Calculated properties

| Compound | Case | Theory | Remark | Result |
|---|---|---|---|---|
| initially bare Si(100), with buckled dimers (p(2×2)), then modified (added HCl: 5.1 per nm²) | recoil ejection of Cl from the surface, kick along the outward normal to the Cl atom, which has 1 Cl-Si bond to the surface and is outermost, 1.18 nm² cell at 0 K, one trajectory after a recoil of 5.14 eV | r²SCAN molecular dynamics | - | displacement of Cl along the outward surface normal after 10.11 fs 0.51 Å; displacement of Cl along the outward surface normal after 22.4 fs 1.04 Å; displacement of Cl along the outward surface normal after 35.6 fs 1.50 Å; displacement of Cl along the outward surface normal after 55.4 fs 2.03 Å; displacement of Cl along the outward surface normal after 79.6 fs 2.52 Å |
| sinoite (Si₂N₂O) | V_N-V_Si complex, charge 0, spin 1/2, about C1 symmetry, nucleus: Si with 1 O at 1.63 Å and 3 N at 1.72 to 1.73 Å, 1.72 Å from the atom with the most spin, mean of 2 alike | PBEsol on HSE06 geometries | the isotropic part lacks core polarization | A_iso(²⁹Si) 27.8 MHz; anisotropic ²⁹Si hyperfine constant b (A∥ = a + 2b) -0.77 MHz |
| Mo on Ti's site in amorphous TiSi | mean over sites | PBEsol on r²SCAN geometries | not checked against measurements; a learned potential made the glass | substitutional energy with respect to bulk molybdenum and bulk titanium 0.78 eV |
| Ir(C2H4)2Cp adsorbed on Ir(211) precovered with 5.5 H per nm² | 1.82 nm² cell | optB88-vdW//rev-vdW-DF2 | the same calculation in rev-vdW-DF2 missed its lab check on clean surfaces | formation energy (against Ir(C2H4)2Cp(g)) -2.50 eV; ΔE_ads relative to the clean surface (positive = weaker adsorption) 1.01 eV |